| formula | method | remark | result |
|---|---|---|---|
| film of hexagonal CuAlO2(10-10) on GeS(100) | r2SCAN+rVV10 | - | interface separation energy 0.42 J/m²; shortest nearest-neighbor distance across the interface 2.75 Å; interface dipole potential -0.07 eV |
| film of SrTl(110) on CaSc2O4(001) | r2SCAN+rVV10 | this method failed a lab check: work of separation | interface separation energy 1.00 J/m² |
| film of Ni(111) on N-terminated ε-Fe2N-structured Ta2N(−12−11) | r2SCAN+rVV10 | this method failed its lab check | work of interfacial separation per unit area 3.90 J/m²; effective work of adhesion min(W_sep, 2γ_metal) 3.90 J/m²; wetting angle θ 55 deg |
| film of FeNi3(111) on MgCu2(111) | r2SCAN+rVV10 | - | interface separation energy 3.76 J/m²; shortest nearest-neighbor distance across the interface 2.47 Å; junction contact potential 0.68 eV |
| film of Hf3Ge(110) on HfRu(110) | r2SCAN+rVV10 | - | interface separation energy 4.12 J/m²; shortest nearest-neighbor distance across the interface 2.50 Å; junction contact potential -0.54 eV |
| I-4 Ni3P(100) on C2/c Li3TaO4(001) | r2SCAN+rVV10 | this method failed a lab check: work of separation | interface separation energy 1.30 J/m² |
| film of hexagonal Si3N4(10-10) on CoF2(100) | r2SCAN+rVV10 | - | interface separation energy 1.48 J/m²; shortest nearest-neighbor distance across the interface 1.61 Å; interface dipole potential -1.33 eV |
| film of orthorhombic SrZrO3(010) on tetragonal BaTiO3(100) | r2SCAN+rVV10 | - | interface separation energy 3.10 J/m²; shortest nearest-neighbor distance across the interface 1.92 Å; interface dipole potential -2.87 eV |
| film of NiSi(001) on BaMg2P2(10-11) | r2SCAN+rVV10 | this method failed a lab check: work of separation | interface separation energy 1.32 J/m² |
| film of Ti(0001) on TiSi2(111) (C54 type) | r2SCAN+rVV10 | this method failed its lab check | work of interfacial separation per unit area 3.85 J/m²; effective work of adhesion min(W_sep, 2γ_metal) 3.85 J/m²; wetting angle θ 53 deg |
| film of ScPd3(100) on Gd2BiO2(001) | r2SCAN+rVV10 | - | interface separation energy 3.35 J/m²; shortest nearest-neighbor distance across the interface 3.02 Å; junction contact potential 0.87 eV |
| film of YZn(100) on SrSnO3(010) | r2SCAN+rVV10 | this method failed a lab check: work of separation | interface separation energy 3.99 J/m² |
| film of CdTe(100) on PbTe(100) | r2SCAN+rVV10 | - | interface separation energy 0.56 J/m²; shortest nearest-neighbor distance across the interface 3.14 Å; interface dipole potential 0.48 eV |
| film of La(001) on Hf-terminated orthorhombic perovskite-structured SrHfO3(101) | r2SCAN+rVV10 | this method failed a lab check: a work of adhesion's change between two substrates | work of interfacial separation per unit area 1.52 J/m²; effective work of adhesion min(W_sep, 2γ_metal) 1.52 J/m²; wetting angle θ 36 deg |
| film of IrO2(100) on YScO3(100) | r2SCAN+rVV10 | this method failed a lab check: work of separation | interface separation energy 3.01 J/m² |
| P-3m1 Ag2F(01-11) on I-4 Ni3P(110) | r2SCAN+rVV10 | - | interface separation energy 1.63 J/m²; shortest nearest-neighbor distance across the interface 2.06 Å; junction contact potential -0.22 eV |
| film of NaTlO2(10-14) on LiCoO2(0001) | r2SCAN+rVV10 | - | interface separation energy 1.18 J/m²; shortest nearest-neighbor distance across the interface 1.85 Å; interface dipole potential 1.66 eV |
| film of Na2S(110) on GeS(001) | r2SCAN+rVV10 | - | interface separation energy 0.36 J/m²; shortest nearest-neighbor distance across the interface 2.32 Å; interface dipole potential -0.91 eV |
| film of Sc(0001) on Sn-terminated 211 MAX-structured Zr2SnC(0001) | r2SCAN+rVV10 | this method failed its lab check | work of interfacial separation per unit area 3.20 J/m²; effective work of adhesion min(W_sep, 2γ_metal) 3.00 J/m²; wetting angle θ 0 deg |
| Cu3Au(111) on C(111) (diamond structure) | r2SCAN+rVV10 | this method failed its lab check | work of interfacial separation per unit area 1.23 J/m²; effective work of adhesion min(W_sep, 2γ_metal) 1.23 J/m²; wetting angle θ 104 deg |
| film of NiFe2O4(100) [spinel (110)] on Cu3TaTe4(110) | r2SCAN+rVV10 | - | interface separation energy 1.08 J/m²; shortest nearest-neighbor distance across the interface 1.95 Å; interface dipole potential 0.79 eV |
| Pm-3m FeCo(110) on P42/mnm GeO2(110) | r2SCAN+rVV10 | this method failed a lab check: work of separation | interface separation energy 1.85 J/m² |
| AgMg(110) on Ni2Si(100) (Co2Si structure) | r2SCAN+rVV10 | - | work of interfacial separation per unit area 2.50 J/m²; effective work of adhesion min(W_sep, 2γ_metal) 2.18 J/m²; wetting angle θ 0 deg; equilibrium interface separation deq 1.77 Å |
| film of ZrSi(111) on hexagonal BN(0001) | r2SCAN+rVV10 | this method failed a lab check: work of separation | interface separation energy 0.36 J/m² |
| P-3m1 SrMg2Bi2(0001) on F-43m GaAs(111)B | r2SCAN+rVV10 | - | interface separation energy 1.26 J/m²; shortest nearest-neighbor distance across the interface 2.59 Å; interface dipole potential -1.69 eV |
| film of SrTiO3(110) on Dy2O3(110) | r2SCAN+rVV10 | - | interface separation energy 1.37 J/m²; shortest nearest-neighbor distance across the interface 2.18 Å; interface dipole potential 1.84 eV |
| Zn(0001) on SrMoO4(112) (scheelite structure) | r2SCAN+rVV10 | this method failed a lab check: a work of adhesion's change between two substrates | work of interfacial separation per unit area 0.44 J/m²; effective work of adhesion min(W_sep, 2γ_metal) 0.44 J/m²; wetting angle θ 104 deg |
| film of AgTaF6(102) on KLaTe2(11-20) | r2SCAN+rVV10 | - | interface separation energy 1.05 J/m²; shortest nearest-neighbor distance across the interface 2.41 Å; interface dipole potential 1.10 eV |
| Cr(110) on Mg2SiO4(100) (olivine structure) | r2SCAN+rVV10 | this method failed a lab check: a work of adhesion's change between two substrates | work of interfacial separation per unit area 1.22 J/m²; effective work of adhesion min(W_sep, 2γ_metal) 1.22 J/m²; wetting angle θ 128 deg |
| film of Y2SiO5(10-1) on InGaO3(10-10) | r2SCAN+rVV10 | - | interface separation energy 1.21 J/m²; shortest nearest-neighbor distance across the interface 1.88 Å; interface dipole potential 1.01 eV |
| film of LiF(100) on AgCl(100) | r2SCAN+rVV10 | - | interface separation energy 0.33 J/m²; shortest nearest-neighbor distance across the interface 2.84 Å; interface dipole potential -0.83 eV |
| R-3m Sb2Te2Se(0001) on C2/c SrSiO3(10-1) | r2SCAN+rVV10 | - | interface separation energy 0.31 J/m²; shortest nearest-neighbor distance across the interface 3.03 Å; interface dipole potential 0.06 eV |